First-principles data

Formula  Symmetry  Method  Average atomic basin volume of mercury from Bader analysis [Å3]  Average atomic basin volume of gold from Bader analysis [Å3]  Average atomic basin volume of tellurium from Bader analysis [Å3]
monoclinic HgAu$_{2}$Te$_{2}$  No. 12  r2SCAN+rVV10  25.3  28.8  30.8